Simulation summary

## β-silicon carbide, Mn_i defect, 1 × 10^20 defects per cm^3, each with charge +2 and 5 unpaired electrons, no phonon scattering by free carriers
HSE06 (partly with r2SCAN force constants) + T-matrix and Boltzmann transport results
remark: the same calculation in r2SCAN missed its lab check on dopants that give free carriers; the defect's scattering is probably a little low; leaves out scattering by the defect's spin or reorientation; may not be converged in the phonon mesh
κ_lat at 300 K with boundary scattering (L = 20 nm): 27.7 W/(m K)
κ_lat at 300 K with boundary scattering (L = 100 nm): 57.1 W/(m K)
κ_lat at 300 K with boundary scattering (L = 1000 nm): 100 W/(m K)

## zinc-blende ZnTe, Si_Te defect, defects of charge -2 at 1 × 10²⁰ cm⁻³, no scattering by free electrons or holes
r2SCAN + T-matrix and Boltzmann transport results
remark: this method missed its lab check on dopants that give free carriers; the change in the bonds probably reaches beyond the atoms calculated
lattice thermal conductivity κ_L at 300 K in the mass-only approximation for defect scattering: 15.3 W/(m K)

## wurtzite ZnO [P63mc], C on O's site, charge +4, C relaxed off the site, like an interstitial beside a vacancy, no free-carrier scattering, 1e20 defects/cm³, averaged over directions
HSE06 (partly with r2SCAN force constants) + T-matrix and Boltzmann transport results
remark: the same calculation in r2SCAN missed its lab check on dopants that give free carriers; from a small supercell, whose images affect the defect strongly; rough, as an atom is too loosely held to be harmonic; the force constants are rough
lattice thermal conductivity κ_L at 300 K in the mass-only approximation for defect scattering: 54.1 W/(m K)

## indium gallium zinc oxide [R3m], Gd_Zn defect, ordered approximant, net defect charge +1 e, 1×10²⁶ defects/m³, e-ph scattering omitted
HSE06 (partly with r2SCAN force constants) + T-matrix and Boltzmann transport results
remark: the same calculation in r2SCAN missed its lab check on dopants that give free carriers; the defect's scattering is probably a little low; the real, disordered material conducts heat much less well
300 K lattice thermal conductivity k_⊥c: 19.1 W/(m K)
κ_ph(300 K) along c: 13.0 W/(m K)

## α-alumina, vanadium substitutional on Al, charge q = 0, 2S = 2, n_def = 1×10²⁰ cm⁻³, direction-averaged
r2SCAN + T-matrix and Boltzmann transport results
remark: this method missed its lab check; leaves out scattering by the defect's spin or reorientation
κ_lat at 300 K with boundary scattering (L = 20 nm): 12.3 W/(m K)
κ_lat at 300 K with boundary scattering (L = 100 nm): 20.5 W/(m K)
κ_lat at 300 K with boundary scattering (L = 1000 nm): 30.3 W/(m K)

## monoclinic ZrO2 [P21/c], As on O's site, threefold O site, charge +5, As relaxed off the site, like an interstitial beside a vacancy, no free-carrier scattering, 1e20 defects/cm³, averaged over directions
PBEsol (partly with r2SCAN force constants) + T-matrix and Boltzmann transport results
remark: the same calculation in r2SCAN missed its lab check on dopants that give free carriers; the defect's scattering is probably a little low; the host's anharmonic force constants fit less well than usual
κ_lat at 300 K with boundary scattering (L = 20 nm): 3.79 W/(m K)
κ_lat at 300 K with boundary scattering (L = 100 nm): 4.98 W/(m K)
κ_lat at 300 K with boundary scattering (L = 1000 nm): 6.31 W/(m K)

## alpha-gallium oxide [R-3c], Si_i defect, defects of charge +4 at 1 × 10²⁰ cm⁻³, no scattering by free electrons or holes
r2SCAN + T-matrix and Boltzmann transport results
remark: this method missed its lab check on dopants that give free carriers; the defect's scattering is probably a little low
300 K lattice thermal conductivity k_⊥c: 11.5 W/(m K)
κ_ph(300 K) along c: 12.4 W/(m K)

## wurtzite beryllium oxide [P63mc], Ga_Be defect, defects of charge -1 at 1×10²⁰ cm⁻³, no scattering by free electrons or holes, mean over crystal directions
HSE06 (partly with r2SCAN force constants) + T-matrix and Boltzmann transport results
remark: the same calculation in r2SCAN missed its lab check on dopants that give free carriers; the defect's scattering is probably a little low
κ_lat at 300 K with boundary scattering (L = 20 nm): 38.0 W/(m K)
κ_lat at 300 K with boundary scattering (L = 100 nm): 69.1 W/(m K)
κ_lat at 300 K with boundary scattering (L = 1000 nm): 94.1 W/(m K)

## beta-silicon nitride, Fe_i defect, 1 × 10^20 defects per cm^3, each with charge +2 and 4 unpaired electrons, no scattering by free carriers, mean over crystal directions
r2SCAN + T-matrix and Boltzmann transport results
remark: this method missed its lab check on dopants that give free carriers; the defect's scattering is probably a little low; leaves out scattering by the defect's spin or reorientation; this method makes the pure crystal's conductivity far too high; rough, as an atom is too loosely held to be harmonic
κ_lat at 300 K with boundary scattering (L = 20 nm): 22.2 W/(m K)
κ_lat at 300 K with boundary scattering (L = 100 nm): 51.5 W/(m K)
κ_lat at 300 K with boundary scattering (L = 1000 nm): 94.5 W/(m K)

## zinc-blende GeSi [F-43m], Au_i defect, ordered approximant, net defect charge +1 e, 1×10²⁶ defects/m³, e-ph scattering omitted
PBEsol (partly with r2SCAN force constants) + T-matrix and Boltzmann transport results
remark: the same calculation in r2SCAN missed its lab check on dopants that give free carriers; may not be converged in the phonon mesh; the real, disordered material conducts heat much less well; rough, as an atom is too loosely held to be harmonic
LTC at 300 K with the defect modelled as massless and altering only the interatomic force constants: 48.9 W/(m K)

## zinc-blende aluminum arsenide [F-43m], F_i defect, defects of charge -1 at 1 × 10²⁰ cm⁻³, no scattering by free electrons or holes
r2SCAN + T-matrix and Boltzmann transport results
remark: this method missed its lab check on dopants that give free carriers; the defect's scattering is probably a little low
κ_lat at 300 K with boundary scattering (L = 20 nm): 7.17 W/(m K)
κ_lat at 300 K with boundary scattering (L = 100 nm): 15.4 W/(m K)
κ_lat at 300 K with boundary scattering (L = 1000 nm): 29.6 W/(m K)

## wurtzite AlN [P63mc], Ti on Al's site, charge -1, 2 unpaired electrons, no free-carrier scattering, averaged over directions
HSE06 (partly with r2SCAN force constants) + T-matrix and Boltzmann transport results
remark: the same calculation in r2SCAN missed its lab check on dopants that give free carriers; the defect's scattering is probably a little low; leaves out scattering by the defect's spin or reorientation
κ_L at 300 K with 1 × 10¹⁷ defects/cm³: 339 W/(m K)
κ_ph (T = 300 K, n_def = 1 × 10¹⁸ cm⁻³): 330 W/(m K)
κ_L at 300 K with 1 × 10¹⁹ defects/cm³: 278 W/(m K)
300 K lattice thermal conductivity at a defect density of 1E20 cm-3: 153 W/(m K)
phonon thermal conductivity at 300 K and a defect density of 1 × 10²¹ cm⁻³: 55.3 W/(m K)

## monoclinic hafnium oxide, P_i defect, charge state +3, free-carrier scattering neglected, defect concentration 1×10²⁰ cm⁻³, lattice parameters a < b < c
r2SCAN + T-matrix and Boltzmann transport results
remark: this method missed its lab check on dopants that give free carriers; the defect's scattering is probably a little low; the host's anharmonic force constants fit less well than usual
a-axis phonon thermal conductivity at 300 K: 9.92 W/(m K)
phonon thermal conductivity in the b direction at 300 K: 10.7 W/(m K)
lattice thermal conductivity perpendicular to the ab plane at 300 K: 8.52 W/(m K)

## diamond cubic silicon [Fd-3m], Cu_i defect, charge-neutral, 1 unpaired spin
PBEsol (partly with r2SCAN force constants) + T-matrix and Boltzmann transport results
remark: the same calculation in r2SCAN missed its lab check; leaves out scattering by the defect's spin or reorientation; sensitive to a small gap between the defect's levels
κ_L at 300 K with 1 × 10¹⁷ defects/cm³: 130 W/(m K)
κ_ph (T = 300 K, n_def = 1 × 10¹⁸ cm⁻³): 125 W/(m K)
κ_L at 300 K with 1 × 10¹⁹ defects/cm³: 107 W/(m K)
300 K lattice thermal conductivity at a defect density of 1E20 cm-3: 64.7 W/(m K)
phonon thermal conductivity at 300 K and a defect density of 1 × 10²¹ cm⁻³: 24.8 W/(m K)

## diamond-cubic germanium [Fd-3m], Te_Ge defect, neutral defects at 1e20 cm⁻³
HSE06 (partly with r2SCAN force constants) + T-matrix and Boltzmann transport results
remark: the same calculation in r2SCAN missed its lab check; from a small supercell, whose images affect the defect strongly; the force constants are rough
κ_lat at 300 K with boundary scattering (L = 20 nm): 6.89 W/(m K)
κ_lat at 300 K with boundary scattering (L = 100 nm): 12.9 W/(m K)
κ_lat at 300 K with boundary scattering (L = 1000 nm): 21.2 W/(m K)

## sphalerite zinc selenide, As_Se defect, defects of charge -1 at 1 × 10²⁰ cm⁻³, no scattering by free electrons or holes
r2SCAN + T-matrix and Boltzmann transport results
remark: this method missed its lab check on dopants that give free carriers; the defect's scattering is probably a little low; the change in the bonds probably reaches beyond the atoms calculated
κ_lat at 300 K with boundary scattering (L = 20 nm): 3.99 W/(m K)
κ_lat at 300 K with boundary scattering (L = 100 nm): 8.00 W/(m K)
κ_lat at 300 K with boundary scattering (L = 1000 nm): 13.5 W/(m K)

## rock-salt magnesium oxide, B_O defect, defect conc. 1E20/cm³, zero charge, 3 unpaired e⁻
r2SCAN + T-matrix and Boltzmann transport results
remark: this method missed its lab check; leaves out scattering by the defect's spin or reorientation
κ_lat at 300 K with boundary scattering (L = 20 nm): 17.1 W/(m K)
κ_lat at 300 K with boundary scattering (L = 100 nm): 27.4 W/(m K)
κ_lat at 300 K with boundary scattering (L = 1000 nm): 37.4 W/(m K)

## zinc-blende boron phosphide, Al_i defect, 1 × 10²⁰ cm⁻³ defects in the +2 charge state, 1 unpaired electron each, excluding scattering by free carriers
PBEsol (partly with r2SCAN force constants) + T-matrix and Boltzmann transport results
remark: the same calculation in r2SCAN missed its lab check on dopants that give free carriers; leaves out scattering by the defect's spin or reorientation; from a small supercell, whose images affect the defect strongly; sensitive to a small gap between the defect's levels
LTC at 300 K with the defect modelled as massless and altering only the interatomic force constants: 277 W/(m K)

## zinc-blende indium arsenide, La_In defect, neutral defects at 1e20 cm⁻³
PBEsol (partly with r2SCAN force constants) + T-matrix and Boltzmann transport results
remark: the same calculation in r2SCAN missed its lab check; from a small supercell, whose images affect the defect strongly; the host's gap nearly or wholly closes in this functional
lattice thermal conductivity κ_L at 300 K in the mass-only approximation for defect scattering: 20.0 W/(m K)
κ_L (300 K, defect IFC perturbation only): 8.63 W/(m K)